Q: What does DFT-r2SCAN give for IrSiSe (#14) (at a temperature of 600 K)?
A: The upper cut-off frequency enclosing 50% of the integrated spectral thermal conductivity κ(ω) is 66 cm⁻¹ and the upper cut-off frequency enclosing 90% of the integrated spectral thermal conductivity κ(ω) is 121 cm⁻¹.

Q: What does DFT-r2SCAN give for Sc4N2S3 (#12) (at a temperature of 300 K)?
A: The upper cut-off frequency enclosing 50% of the integrated spectral thermal conductivity κ(ω) is 88 cm⁻¹ and the upper cut-off frequency enclosing 90% of the integrated spectral thermal conductivity κ(ω) is 223 cm⁻¹.

Q: What does DFT-r2SCAN give for MgGaRhO4 (#74) (at a temperature of 600 K)?
A: The upper cut-off frequency enclosing 50% of the integrated spectral thermal conductivity κ(ω) is 89 cm⁻¹ and the upper cut-off frequency enclosing 90% of the integrated spectral thermal conductivity κ(ω) is 215 cm⁻¹.

Task: estimate the DFT-r2SCAN result for ScAsO4 (scandium arsenate) (#63) (at a temperature of 600 K).
Answer: upper cut-off frequency enclosing 50% of the integrated spectral thermal conductivity κ(ω) 81 cm⁻¹ and upper cut-off frequency enclosing 90% of the integrated spectral thermal conductivity κ(ω) 275 cm⁻¹